Calculated properties

When the vacancy-Hf pair (V_Al–Hf_Al) in theta-aluminum oxide (charge +1, spin 3/2, on the Al site with 4 O at a mean 1.77 Å and the Al site with 4 O at a mean 1.77 Å, about Cs symmetry, nucleus: Al with 4 O at 1.74 to 1.80 Å, 1.8 Å from the atom with the most spin, mean of 2 alike) is calculated with DD-PBE0 on HSE06 geometries (remark: the ground state is unsure; the isotropic part lacks core polarization), the isotropic ²⁷Al hyperfine coupling a is -9.42 MHz and the axial ²⁷Al hyperfine coupling b (A∥ = a + 2b) is 0.41 MHz.
We ran r2SCAN on HSE06 geometries on Os on the Al site (Os_Al) in 2H-aluminum nitride (charge 0, spin 1/2, about Cs symmetry, nucleus: Al with 4 N at 1.88 to 1.91 Å, 3.25 Å from the atom with the most spin) (remark: the isotropic part lacks core polarization) and found that its isotropic ²⁷Al hyperfine coupling a is 12.1 MHz and its axial ²⁷Al hyperfine coupling b (A∥ = a + 2b) is 0.76 MHz.